Formula  Case  Method  Remark  Initial-state Si 2p BE with the defect minus that without it, for one atom 1.7 Å from the defect center [eV]  Defect-induced Si 2p XPS binding energy shift in the initial-state approximation, averaged over 3 atoms located 2.5 Å from the center of the defect [eV]  Defect-induced Si 2p XPS binding energy shift in the initial-state approximation, averaged over 3 atoms located 2.6 Å from the center of the defect [eV]  Defect-induced Si 2p XPS binding energy shift in the initial-state approximation, averaged over 3 atoms located 2.9 Å from the center of the defect [eV]  Initial-state Si 2p BE with the defect minus that without it, for one atom 4.2 Å from the defect center [eV]  Defect-induced Si 2p XPS binding energy shift in the initial-state approximation, averaged over 5 atoms located 4.4 Å from the center of the defect [eV]
pseudomorphic Si0.5Ge0.5 on Si(001)  interstitial H (charge -1; 7.3 Å into the Si from the interface; nearest its centre are H at 0.0 Å, Si at 1.7 Å and Si at 2.5 Å) in a stack  PBEsol on HSE06 geometries  atoms' shifts narrowly missed their lab check; one small model of the interface  -0.38  -0.29  -0.38  -0.23  -0.47  -0.21